r2SCAN+rVV10 run on Sc3SiN2 (10-12) surface [P6_3/mmc] finished: E_surf = 2.02 J/m²